Calculated properties

| Compound | System | Theory | Remark | Result |
|---|---|---|---|---|
| the product complex of the gas-phase silylation CoCp(CO)2 + SiH4 → Co(SiH3)(CO)2 + CpH | singlet | ωB97M-V//ωB97X-D3(BJ) | not checked against measurements | relative enthalpy ΔH at 298 K (isolated reactants taken as zero) 17.3 kJ mol⁻¹ |
| gaseous Al(vinyl)3⁻ | doublet, anion of: trivinylaluminium | ωB97X-D3(BJ) | - | zero-point energy 3.375 eV |